DFT results

r2SCAN molecular dynamics run on GaN (P6_3mc, #186), Ga recoil, wurtzite phase, primary knock-on atom with 4 N nearest neighbors, 192-atom simulation cell, T = 0 K, initial velocity along [0.91 -0.22 -0.69 -1], 48° from the vector to a nearest neighbor, aimed 0.9 Å wide of the N atom 4.5 Å ahead, one 29.7 eV recoil event finished: time of the highest potential energy = 97.5 fs, distance of the struck atom from its site (at the highest potential energy) = 3.44 Å, closest Ga-Ga approach in the cell = 1.79 Å, closest Ga-N approach in the cell = 1.61 Å, closest N-N approach in the cell = 2.45 Å
r2SCAN molecular dynamics run on SiO2, Si recoil, α-quartz lattice, CN = 4 (O), N_atoms = 180, T = 0 K, angle of recoil to [11-20] ≈ 3°, to an outward bond vector = 56°, impact parameter b = 0.3 Å for Si at 4.9 Å along the recoil direction, E_PKA = 35.7 eV, single run finished: time of the highest potential energy = 51.6 fs, distance of the struck atom from its site (at the highest potential energy) = 4.04 Å, closest O-O approach in the cell = 2.14 Å, closest O-Si approach in the cell = 1.38 Å, closest Si-Si approach in the cell = 2.25 Å
r2SCAN molecular dynamics run on BN, B recoil, hexagonal BN structure, bonded to 3 N, 192-atom cell at 0 K, at r2SCAN+rVV10's lattice, kicked about 3° off [-1010], 3° from pointing at a bonded neighbour, on a line that passes 0.1 Å from the N atom 1.4 Å ahead, one trajectory after a recoil of 39.1 eV finished: time of the highest potential energy = 31.7 fs, distance of the struck atom from its site (at the highest potential energy) = 0.72 Å, closest B-B approach in the cell = 1.81 Å, closest B-N approach in the cell = 0.84 Å, closest N-N approach in the cell = 1.36 Å
r2SCAN molecular dynamics run on InGaZnO4, O recoil, Ga/Zn-ordered layered cell with b shortest and c longest, coordinated by 3 In and 1 Zn, 182-atom cell, 0 K, kick tilted about 3° from [-100], 30° off the closest bond direction, missing the In atom 1.9 Å downrange by 1.1 Å, one MD trajectory at 17.2 eV recoil energy (remark: may be off, as a trajectory didn't conserve energy well) finished: time of the highest potential energy = 84.3 fs, distance of the struck atom from its site (at the highest potential energy) = 2.75 Å, closest Ga-Ga approach in the cell = 2.96 Å, closest Ga-In approach in the cell = 3.07 Å, closest Ga-O approach in the cell = 1.64 Å, closest Ga-Zn approach in the cell = 2.83 Å
r2SCAN molecular dynamics run on ordered In0.5Ga0.5As, Ga recoil, zinc blende with CuAu-type order, bonded to 4 As, 144-atom cell at 0 K, knock-on along [0.79 -1 -0.08], 30° off the nearest bond, miss distance 0.6 Å at the Ga atom 4.1 Å ahead, one trajectory, 13.1 eV recoil finished: time of the highest potential energy = 166.4 fs, distance of the struck atom from its site (at the highest potential energy) = 3.72 Å, closest As-As approach in the cell = 2.81 Å, closest As-Ga approach in the cell = 1.82 Å, closest As-In approach in the cell = 2.32 Å, closest Ga-Ga approach in the cell = 2.48 Å